Simulation summary

Q: What does HSE06 give for the H interstitial at SiO$_{2}$/4H-SiC interfaces on the two polar faces (0.6 Å into the amorphous SiO2 from interface 1, the Si face, (0001), of 4H-SiC against SiO2, bonded to 1 Si at charge +1, bonded to 1 Si at charge -1) (remark: one site in one model; this method missed its lab check; includes rebonding)?
A: The vertical level above valence band of 4H-SiC (charge 0 to -1) is 3.09 eV, the relaxation energy after the vertical transition (charge 0 to -1) is 0.84 eV, the vertical level above valence band of 4H-SiC (charge -1 to 0) is 0.70 eV, the relaxation energy after the vertical transition (charge -1 to 0) is 1.55 eV and the mass-weighted displacement ΔQ between the charge states (0/-1) is 3.2 amu^½ Å.